Formula  Space group  Method  Remark  Result  experiment
TaV4CoGa4  P4/m  DFT-r2SCAN  -  largest atomic magnetic moment 1.55 μB; magnetic polarization J 0.00 T; magnitude of the spin polarization at the Fermi level 0.00 %; min(E_non-FM) − E_FM -51 meV per magnetic atom  -
MnAl8B18  R-3m  DFT-r2SCAN  the magnetic order is undecided  largest atomic magnetic moment 3.45 μB; magnetic polarization J 0.19 T; magnitude of the spin polarization at the Fermi level 29 %  -
MoO2  I41/amd  r2SCAN+U  -  largest atomic magnetic moment 1.25 μB; magnetic polarization J 0.60 T; magnitude of the spin polarization at the Fermi level 100 %; min(E_non-FM) − E_FM 50 meV per magnetic atom  -
MnP-type FeP  Pnma  DFT-r2SCAN  -  largest atomic magnetic moment 1.17 μB; magnetic polarization J 0.00 T; magnitude of the spin polarization at the Fermi level 0.00 %; min(E_non-FM) − E_FM -74 meV per magnetic atom  ordered moment = 0.41 μB (MnP type, for Fe, double-helix order)